Simulation summary

Sb2S3 in C2/m, Bi substituting for S (3-fold site), 1 in 18
functional: r2SCAN+rVV10
computed maximum gap around the Fermi energy: 0.820 eV
computed HOMO-LUMO gap: 0.000 eV
lab value: undoped Sb2S3 (orthorhombic, Pnma): band gap 1.72 eV (298 K, direct)

B2 KCl in Pm-3m, Se substituting for Cl, 1 in 16
functional: r2SCAN meta-GGA
computed maximum gap around the Fermi energy: 4.433 eV
computed HOMO-LUMO gap: 0.000 eV
lab value: undoped KCl (NaCl structure, Fm-3m): band gap 8.5 eV (approximate value)

trigonal HgZn3S3Se in P3m1, neutral interstitial selenium (Se_i), cell size N_atoms = 32
functional: HSE06@PBE
computed maximum gap around the Fermi energy: 1.922 eV
computed HOMO-LUMO gap: 1.922 eV

monoclinic Cd8Se3Te5 in Pm, indium atom occupying a cadmium lattice site (InCd) (site 6 of 8), dopant: In, 6.25%
functional: HSE06 hybrid DFT
remark: doubtful
computed maximum gap around the Fermi energy: 0.478 eV
total spin moment m_s of the cell: 0.453 μ_B
largest local magnetic moment (spin contribution): 0.092 μ_B

common salt
functional: PBE0
computed maximum gap around the Fermi energy: 7.318 eV
computed HOMO-LUMO gap: 7.318 eV
lab value: band gap 8.6 eV (298 K)

trigonal SnTiS4 in P-3m1
functional: HSEsol
computed maximum gap around the Fermi energy: 1.135 eV
computed HOMO-LUMO gap: 1.135 eV

ZrSnS4 in P-3m1
functional: HSE06@PBE
computed maximum gap around the Fermi energy: 1.771 eV
computed HOMO-LUMO gap: 1.771 eV

reidite (ZrSiO4) in I41/a, neutral Si-on-Zr antisite, 24-atom cell
functional: DFT-LDA
computed maximum gap around the Fermi energy: 3.015 eV
computed HOMO-LUMO gap: 3.015 eV
lab value: undoped ZrSiO4 (phase not stated): band gap 6.5 eV

tetragonal Mg3SeTe2 in I-4m2, manganese atom occupying a magnesium lattice site (MnMg) (next to 2 Se and 2 Te), dopant: Mn, 6.67%
functional: HSE06 hybrid DFT
computed maximum gap around the Fermi energy: 2.914 eV
computed HOMO-LUMO gap: 2.914 eV
total spin moment m_s of the cell: 5 μ_B
largest local magnetic moment (spin contribution): 4.492 μ_B

AlSb in Cmc21, neutral Al interstitial, under -1% of biaxial strain in the (10-10) plane, 32-atom cell
functional: DFT (PBE)
computed maximum gap around the Fermi energy: 0.864 eV
computed HOMO-LUMO gap: 0.000 eV
lab value: undoped AlSb (F-43m): band gap 1.58 eV (indirect)

monoclinic Sc3In2N5 in C2/m, cadmium atom occupying an indium lattice site (CdIn), dopant: Cd, 12.5%
functional: HSE06 hybrid DFT
remark: doubtful: the moment doesn't fit the electron count, so bands are partly filled on this k-mesh
computed maximum gap around the Fermi energy: 2.503 eV
computed HOMO-LUMO gap: 0.000 eV
total spin moment m_s of the cell: 0.500 μ_B
largest local magnetic moment (spin contribution): 0.080 μ_B

tetragonal sodium tetrafluoroaurate(III) in I4/mcm, neutral interstitial sodium (Na_i), cell size N_atoms = 24
functional: r2SCAN meta-GGA
remark: doubtful: the moment doesn't fit the electron count, so bands are partly filled on this k-mesh
computed maximum gap around the Fermi energy: 2.017 eV
computed HOMO-LUMO gap: 0.000 eV

rhombohedral GeSi3 in R-3m
functional: GFN1-xTB (tight binding)
computed maximum gap around the Fermi energy: 0.449 eV
computed HOMO-LUMO gap: 0.449 eV

monoclinic Ge3Si3N8 in C2
functional: PBE0@PBE
computed maximum gap around the Fermi energy: 5.224 eV
computed HOMO-LUMO gap: 5.224 eV

rhombohedral cadmium hafnate in R3c
functional: PBE0
computed maximum gap around the Fermi energy: 4.871 eV
computed HOMO-LUMO gap: 4.871 eV

rock-salt silver monochloride
functional: HSE06@PBE
computed maximum gap around the Fermi energy: 2.356 eV
computed HOMO-LUMO gap: 2.356 eV
lab value: band gap 3.2 eV (298 K)

cubic Cd4SeS3 in P-43m, iron atom occupying a cadmium lattice site (FeCd), sublattice concentration 1/16
functional: DFT (PBEsol)
computed maximum gap around the Fermi energy: 0.656 eV
computed HOMO-LUMO gap: 0.000 eV

trigonal B2NP in P3m1, neutral nitrogen-on-phosphorus antisite (NP), cell size N_atoms = 36
functional: HSE06 hybrid DFT
computed maximum gap around the Fermi energy: 1.523 eV
computed HOMO-LUMO gap: 1.523 eV

trigonal KAgBr2 in P-3m1
functional: DFT (PBEsol)
computed maximum gap around the Fermi energy: 2.113 eV
computed HOMO-LUMO gap: 2.113 eV

tetragonal Mg2ZnSSe2 in I-4m2
functional: HSE06@PBE
computed maximum gap around the Fermi energy: 3.110 eV
computed HOMO-LUMO gap: 3.110 eV

orthorhombic GeSi2N4 in Imma
functional: r2SCAN meta-GGA
computed maximum gap around the Fermi energy: 2.482 eV
computed HOMO-LUMO gap: 2.482 eV

tetragonal Al3PAs2 in I-4m2, nitrogen atom occupying a phosphorus lattice site (NP), sublattice concentration 1/5
functional: HSE06@PBE
computed maximum gap around the Fermi energy: 2.041 eV
computed HOMO-LUMO gap: 2.041 eV

Li2NbBiO6 in R-3, W substituting for Nb, 1 in 4
functional: mBJ
computed maximum gap around the Fermi energy: 1.847 eV
computed HOMO-LUMO gap: 0.000 eV

trigonal Mg2VBr6 in P-31m
functional: LAK
computed maximum gap around the Fermi energy: 2.505 eV
computed HOMO-LUMO gap: 2.505 eV

boron monoarsenide, nanosheet
functional: GFN1-xTB (tight binding)
computed maximum gap around the Fermi energy: 0.475 eV
computed HOMO-LUMO gap: 0.475 eV

monoclinic Ge5SiN8 in Pm, carbon atom occupying a nitrogen lattice site (CN) (site 2 of 8), sublattice concentration 1/16
functional: DFT (PBE)
computed maximum gap around the Fermi energy: 0.964 eV
computed HOMO-LUMO gap: 0.466 eV

Y2Sc2InN5 in I4/mmm
functional: DFT (PBE)
computed maximum gap around the Fermi energy: 0.336 eV
computed HOMO-LUMO gap: 0.336 eV

tetragonal SrCaTi2O6 in I-42m
functional: vdW-DF-cx
computed maximum gap around the Fermi energy: 2.307 eV
computed HOMO-LUMO gap: 2.307 eV

monoclinic Ga2InP2As in Cm
functional: DFT (PBE)
computed maximum gap around the Fermi energy: 0.789 eV
computed HOMO-LUMO gap: 0.789 eV

orthorhombic GeSi3O8 in Cmmm
functional: PBE0@PBE
computed maximum gap around the Fermi energy: 6.329 eV
computed HOMO-LUMO gap: 6.329 eV

SiC in Amm2, V substituting for Si (next to 4 C), under +3% of biaxial strain in the (001) plane (on the ordered crystal's own axes), 1 in 16
functional: revPBE
computed maximum gap around the Fermi energy: 0.353 eV
computed HOMO-LUMO gap: 0.353 eV
lab value: undoped SiC (4H, P63mc): band gap 3.26 eV (indirect)

ZnTe in F-43m
functional: LDA+U
computed maximum gap around the Fermi energy: 1.346 eV
computed HOMO-LUMO gap: 1.346 eV
lab value: band gap 2.2 eV (cubic, 298 K)